First-principles data

According to DFT-PBE, Ni4AuCuSn2 (R-3m) has an electronic DOS in a window of about ±0.2 eV centered on the Fermi energy of 0.569 states/eV per atom.
According to MS2, NbW2Mo (Cmm2) (-1% (010) biaxial strain) has an electronic DOS in a window of about ±0.2 eV centered on the Fermi energy of 0.401 states/eV per atom and a Fermi velocity averaged over the Fermi surface of 7.570 10⁵ m/s.
According to DFT-PBE, WNbAl6 (C2/m) (at 8 gigapascals) has an electronic DOS in a window of about ±0.2 eV centered on the Fermi energy of 0.396 states/eV per atom.
At the DFT-PBE level, PbGe (P3m1) (on the lattice of SnGe) shows an electronic DOS in a window of about ±0.2 eV centered on the Fermi energy of 0.307 states/eV per atom.
According to DFT-PBEsol, LiAg2Sn (Fm-3m) (on the lattice of LiPd2Sn) has an electronic DOS in a window of about ±0.2 eV centered on the Fermi energy of 0.202 states/eV per atom, a Fermi velocity averaged over the Fermi surface of 13.24 10⁵ m/s, a direction-averaged Drude plasma frequency of 7.818 eV and an orientation-averaged ρλ product of 10.71 10⁻¹⁶ Ω m².
At the r2SCAN+rVV10 level, MoN (I4/mmm) shows an electronic DOS in a window of about ±0.2 eV centered on the Fermi energy of 0.465 states/eV per atom and a Fermi velocity averaged over the Fermi surface of 4.616 10⁵ m/s.
According to DFT (r2SCAN), bcc Ni (at 2.5 gigapascals) has an electronic DOS in a window of about ±0.2 eV centered on the Fermi energy of 1.653 states/eV per atom and a Fermi velocity averaged over the Fermi surface of 3.231 10⁵ m/s.
At the LDA (VWN) level, Mn2Ir3Au3 (P-4m2) shows an electronic DOS in a window of about ±0.2 eV centered on the Fermi energy of 0.868 states/eV per atom, a spin polarisation in the vicinity of the Fermi level of 43.99 % and a maximum spin magnetic moment on a single atom of 3.665 μ_B.
According to DFT-PBE, Fe3Co2Ni (Cmmm) (+2% (001) biaxial strain) has an electronic DOS in a window of about ±0.2 eV centered on the Fermi energy of 1.115 states/eV per atom, a spin polarisation in the vicinity of the Fermi level of -73.35 %, a maximum spin magnetic moment on a single atom of 2.759 μ_B, a strain energy per atom of 1.518 meV atom⁻¹ and a direction-averaged in-plane stress σip (positive for tension) of 0.755 GPa.
At the LAK level, HfTi2VSi4 (Pmmm) shows an electronic DOS in a window of about ±0.2 eV centered on the Fermi energy of 0.526 states/eV per atom.
At the DFT (LDA) level, HfTiSi4 (F222) shows an electronic DOS in a window of about ±0.2 eV centered on the Fermi energy of 0.353 states/eV per atom.
At the RPBE level, orthorhombic NiGe (Pnma) shows an electronic DOS in a window of about ±0.2 eV centered on the Fermi energy of 0.296 states/eV per atom.